Within rev-vdW-DF2, Sb7PS12 in Pm (remark: doubtful: the cell and its end members may not have kept one structure) is found to have a mixing energy relative to Sb<sub>2</sub>S<sub>3</sub> and P<sub>2</sub>S<sub>3</sub> in the Pnma structure of 14.73 meV/atom.